Computed values

- Li3InO3 (R-3): an optimally tuned hybrid (PBE-based) tuned short-range exact-exchange admixture 27.2 %, mean-square spread of the Wannier orbital chosen for optimal tuning 0.96 Å²
- BiCl3 (P-3): an optimally tuned hybrid (PBE-based) tuned short-range exact-exchange admixture 35.2 %, mean-square spread of the Wannier orbital chosen for optimal tuning 1.57 Å²
- Sn₂TeO₇ (C222₁): an optimally tuned hybrid (PBE-based) tuned short-range exact-exchange admixture 26.3 %, mean-square spread of the Wannier orbital chosen for optimal tuning 0.91 Å²